WSSe (P3m1), 33% unlike-species pairs, P3m1 ordering / LDA (remark: doubtful: it includes the strain energy of another functional's geometry) / energy per atom referenced to the P3m1-ordered phase with 13% unlike pairs: -0.436 meV atom⁻¹